First-principles data

With r2SCAN+rVV10//rev-vdW-DF2, we obtain for the formation of Ti(CH3C(CH2)CH3)Br3* and H* from Ti(CH3CH(CH2)CH3)Br3* on the Al-terminated (110) facet of Al3Ti (remark: this method puts whole depositions too far uphill) a reaction energy with each species adsorbed separately of 0.46 eV.
With HSE06-D3(BJ)//r2SCAN+rVV10, we obtain for the reaction N-H* + AlBr3 → N-AlBr2* + HBr (first ligand exchange) on AlN(10-10), with one NH2 on each top Al and one H on each top N (0.93 nm² cell) (remark: r2SCAN+rVV10 missed its lab check on barriers) an Ea from the adsorbed state of 0.53 eV, a ΔETS with reactants at infinite separation as reference of -2.20 eV, an energy barrier of the reverse surface reaction, from adsorbed products of 0.61 eV and an overall reaction barrier, maximum energy rise from any state to a subsequent state, including product desorption of 1.51 eV.
Calculations on a free-standing (001) slab of polar orthorhombic (Pca21) ZrO2 with 6 cation layers (polar axis along c, 1×2 supercell (53 Å²) with 2 OH⁻ adsorbed on the positive surface and 2 H⁺ on the negative surface, 1 Sr substituting for Zr and 1 oxygen vacancy, dopants in the outermost cation layer of the negative polar surface) with PBEsol on r2SCAN+rVV10 geometries (remark: the same calculation in r2SCAN+rVV10 missed its lab check) yield a segregation energy from the film's middle (negative if favorable) of -1.414 eV per Sr.
With r2SCAN on PBEsol geometries, we obtain for randomly placed interstitial O atoms in Ti (space group P6_3/mmc) (3.1 for every 100 atomic sites of the perfect crystal) a rough proportion of the projected density of states (PDOS) at the Fermi energy due to titanium of 100 % and a rough proportion of the projected density of states (PDOS) at the Fermi energy due to oxygen of 0.0 %.